Calculated properties

cubic Cr₃V [Fm3̄m, #225]
functional: PBEsol
bulk modulus: 262 GPa